Computed values

According to DD-PBE0, N_O in a-InGaZnO₄ (original O-site coordination: Ga, Zn and In at 1.89, 2.02 and 2.18 Å, respectively) (remark: a learned potential made the glass; not checked against measurements, and a related check on crystals missed; one site in one model) has an energy of reaction of ½N₂ with the oxygen vacancy of charge 0 to give a filled site of charge -1 (Fermi level at the bottom of the conduction band, negative if energetically favourable) of -0.99 eV and an energy of reaction of ½N₂ with the oxygen vacancy of charge +2 to give a filled site of charge -1 (Fermi level at the bottom of the conduction band, negative if energetically favourable) of -1.56 eV.